| Compound | Symmetry | System | Method | Remark | Result |
|---|---|---|---|---|---|
| CuIn | P-3m1 | on the lattice of AuIn | GGA-PBEsol | - | density of states within about 0.2 eV of the Fermi level 0.415 states/eV per atom |
| Co4HfTiSi4 | Cmmm | - | RPBE | - | density of states within about 0.2 eV of the Fermi level 0.570 states/eV per atom |
| Mn5FeSn2 | Amm2 | -1.2% biaxial strain in the (010) plane | rev-vdW-DF2 | - | density of states within about 0.2 eV of the Fermi level 0.851 states/eV per atom; spin polarisation near the Fermi level 12.76 %; largest spin moment on one atom 1.678 μB |
| GeSiC | P3m1 | - | revTPSS | - | density of states within about 0.2 eV of the Fermi level 0.184 states/eV per atom |
| CuCaAlAs2 | Pmmm | - | GGA-PBE | - | density of states within about 0.2 eV of the Fermi level 0.356 states/eV per atom |
| GaAlNSb | Pmm2 | - | GGA-PBEsol | - | density of states within about 0.2 eV of the Fermi level 0.306 states/eV per atom; mean Fermi velocity 7.755 10⁵ m/s |
| TiWCoAl5 | P4/mmm | - | WC+SOC | - | density of states within about 0.2 eV of the Fermi level 0.719 states/eV per atom |
| Ge2Ga2Te5 | P-3m1 | +1.2% biaxial strain in the (0001) plane | rVV10 | doubtful: the k-mesh, or the interpolation on it, may be too coarse | density of states within about 0.2 eV of the Fermi level 0.451 states/eV per atom |
| SrTi2SnS6 | P4/mmm | at 4 GPa | vdW-DF | - | density of states within about 0.2 eV of the Fermi level 0.283 states/eV per atom |
| Sr2TiRuO6 | I4/m | -0.5% biaxial strain in the (100) plane | PBE+U | - | density of states within about 0.2 eV of the Fermi level 0.582 states/eV per atom |
| AuCuSn2 | Pmma | +4.5% shear strain between [100] and [001] | PBE+D3 | - | density of states within about 0.2 eV of the Fermi level 0.354 states/eV per atom |
| Pt3Zn3Sn2 | P-6m2 | - | GGA-PBE | - | density of states within about 0.2 eV of the Fermi level 0.340 states/eV per atom |
| Co3NiSi4 | R3 | - | GGA-PBE | - | density of states within about 0.2 eV of the Fermi level 0.402 states/eV per atom |
| ZnGePAs | P3m1 | - | PBEsol+D3(BJ) | - | density of states within about 0.2 eV of the Fermi level 0.107 states/eV per atom |
| 1T-TiTe2 | P-3m1 | -1.6% biaxial strain in the (0001) plane | rev-vdW-DF2 | - | density of states within about 0.2 eV of the Fermi level 0.503 states/eV per atom; mean Fermi velocity 4.421 10⁵ m/s; energy relative to the unstrained cell 4.207 meV/atom; mean in-plane stress, positive in tension -1.589 GPa |
| WVSe3Te | - | 2D form, on the lattice of WMoSe3Te | LDA | - | density of states within about 0.2 eV of the Fermi level 0.718 states/eV per atom; largest spin moment on one atom 0.000 μB |
| W3Mo2C5 | Cm | +0.75% biaxial strain in the (100) plane | GGA-PBEsol | - | density of states within about 0.2 eV of the Fermi level 0.177 states/eV per atom; energy relative to the unstrained cell 2.854 meV/atom; mean in-plane stress, positive in tension 6.162 GPa |
| MnFeAs2O6 | Cm | - | PBEsol+U | - | density of states within about 0.2 eV of the Fermi level 0.108 states/eV per atom; spin polarisation near the Fermi level 40.12 %; largest spin moment on one atom 4.365 μB |
| simple cubic Bi | Pm-3m | - | MS2 | - | density of states within about 0.2 eV of the Fermi level 0.521 states/eV per atom; mean Fermi velocity 17.58 10⁵ m/s |
| EuZnGe | Immm | - | GGA-PBEsol | - | density of states within about 0.2 eV of the Fermi level 1.719 states/eV per atom; spin polarisation near the Fermi level 90.90 %; largest spin moment on one atom 6.518 μB |
| BaPd2PAs | P4/mmm | +3% biaxial strain in the (001) plane | GGA-PBE | - | density of states within about 0.2 eV of the Fermi level 0.318 states/eV per atom; mean in-plane stress, positive in tension 3.208 GPa |
| CdAg | Pm-3m | - | LDA (VWN) | - | density of states within about 0.2 eV of the Fermi level 0.251 states/eV per atom |
| AlIn3N2As2 | Pm | -1.5% uniaxial strain along [100] | GGA-PBEsol | - | density of states within about 0.2 eV of the Fermi level 0.124 states/eV per atom; energy relative to the unstrained cell 0.573 meV/atom; uniaxial stress, positive in tension -0.625 GPa |
| AuIn4 | Ccce | - | GGA-PBE | - | density of states within about 0.2 eV of the Fermi level 0.403 states/eV per atom |
| Y2PCl3 | P4/mmm | - | LDA | - | density of states within about 0.2 eV of the Fermi level 0.305 states/eV per atom |
| Ti2V2GeSi | P4mm | - | GGA-PBEsol | - | density of states within about 0.2 eV of the Fermi level 0.557 states/eV per atom |
| PdAg2Sn | Fm-3m | - | RPBE | - | density of states within about 0.2 eV of the Fermi level 0.363 states/eV per atom; mean Fermi velocity 8.841 10⁵ m/s |
| ScCu2PS2 | I4/mmm | - | GGA-PBEsol | - | density of states within about 0.2 eV of the Fermi level 0.732 states/eV per atom |
| In4N3P | P3m1 | - | PW91 | - | density of states within about 0.2 eV of the Fermi level 0.091 states/eV per atom |
| ReMoO6 | P4/mmm | +0.8% biaxial strain in the (001) plane | GGA-PBEsol | - | density of states within about 0.2 eV of the Fermi level 0.162 states/eV per atom; mean in-plane stress, positive in tension 5.069 GPa |
| AgCuAl | Imm2 | +3% uniaxial strain along [001] | GGA-PBEsol | - | density of states within about 0.2 eV of the Fermi level 0.244 states/eV per atom; mean Fermi velocity 10.91 10⁵ m/s |
| ordered Cd0.5Hg0.5O | P4/mmm | +2.4% biaxial strain in the (001) plane, other dimensions held | PBE+D3(BJ) | - | density of states within about 0.2 eV of the Fermi level 0.165 states/eV per atom; mean Fermi velocity 3.558 10⁵ m/s |